Simulation summary

formula & symmetry & case & functional & calculated band gap [eV] & experimental value \\
\hline
NbV2Si6 & C222 & - & rev-vdW-DF2 & 0.00 & - \\
NiPtGeSi & P2₁/m & under uniaxial strain of -1.5% in the [010] direction & revTPSS & 0.00 & - \\
CdSnP₂ (cadmium tin phosphide) & R3m & -2.4% uniaxial deformation along [11̄00], cell otherwise fixed & DFT-PBEsol & 0.00 & unstrained CdSnP2 (chalcopyrite, I-42d): band gap = 1.17 eV (direct, lowest interband transition A) \\
PbSnHfTiO6 & F-43m & at 3 GPa & DFT-PBE & 2.11 & - \\